Computed values

Calculations on ScAl3N4 (P-43m) with PBEsol yield an energy of formation of -1.48 eV per atom.
Calculations on ordered Si0.5Sn0.5 (Pm-3m) with PBEsol yield a volume of 20.6 Å³ per atom.
Calculations on rock-salt InN (Fm-3m) (+1.6% uniaxial strain along [001]) with GFN1-xTB (tight binding) yield an energy relative to the unstrained cell of 3.317 meV/atom and a uniaxial stress, positive in tension of 4.159 GPa.
Calculations on a 2D slab of BaO4Sn3 (on the lattice of PbSn3O4) with HSE06 yield a calculated smallest direct gap of 2.329 eV.